First-principles data

With PET-OMat-S (machine-learned potential), we obtain for a sheet of TiS2 a mean 2D Young's modulus of 68.28 N/m. Calculations on BaLi2O7Ta2 (space group I4/mmm) with PBE0@PBE yield a calculated smallest valence-to-conduction band gap at the same k-point of 5.036 eV.